Calculated properties

[r2SCAN+rVV10//rev-vdW-DF2] dissociation of adsorbed SiCl2 into adsorbed SiCl and Cl on Si-precovered Mo(110) (14.3 Si atoms per nm²), supercell area of 1.12 nm² (remark: the same calculation in rev-vdW-DF2 missed its lab check on clean surfaces' barriers): reverse activation energy relative to the separately adsorbed products = 1.00 eV, apparent activation barrier, referenced to the gas-phase reactant = -1.56 eV, transition-state destabilisation relative to the clean surface, both energies referenced to the gas (positive = less stable) = 1.89 eV